Computed values

LiGdNiPb in F-43m, cubic by HSE06 -> calculated lowest direct bandgap 1.11 eV
Fe5O2F8 in P2_1/c, monoclinic by HSE06 -> calculated lowest direct bandgap 2.78 eV